Computed values

4H-SiC (P63mc), cadmium-for-silicon substitution, 4H polytype, charge 0, spin 1, on the hexagonal site of Si, about Cs symmetry, nucleus: C with 3 Si at 1.84 to 1.86 Å and 1 Cd at 2.20 Å, with the most spin, mean of 3 alike
functional: DD-PBE0 on HSE06 geometries
isotropic ¹³C hyperfine coupling constant: 14.8 MHz
anisotropic ¹³C HFC A_aniso (A∥ = A_iso + 2A_aniso): 17.9 MHz
net spin within the atom's Voronoi cell: 0.387 electrons